Simulation summary

crystal & space group & case & functional & remark & result \\
\hline
Al3Ir & P6_3/mmc, hexagonal & V(Ir) defect & r2SCAN meta-GGA & not checked against measurements; its lowest form is Al vacancy plus Al on Ir's site; a lower path may exist; may depend on the cell's size; may not be converged with the cell's size; uses lower magnetic states in which it wasn't relaxed; the crystal distorts easily, so it may depend on the cell & activation volume of migration along the c axis -4.5 Å3; Vineyard attempt frequency along c 730 THz; magnitude of the imaginary frequency at the saddle point along c 1.4 THz \\
LuSi & Cmcm, orthorhombic & Lu(i) defect & r2SCAN meta-GGA & not checked against measurements; its lowest form is Lu on Si's site plus Si interstitial & activation volume for migration along the a axis -4.0 Å3; Vineyard prefactor for migration along a 2.1 THz \\
WSi2 & I4/mmm & Si vacancy & r2SCAN meta-GGA & not checked against measurements & migration volume in the basal plane 1.6 Å3; in-plane attempt frequency ν* (Vineyard), basal plane 13 THz; unstable-mode frequency (magnitude) at the saddle point for a jump in the ab plane 3.8 THz \\